DFT results

| Crystal | Symmetry | System | Functional | Ionization potential [eV] |
|---|---|---|---|---|
| Y2SnTe4 | C2/m | (001) face, 20.3 Å film | GAM | 4.81 |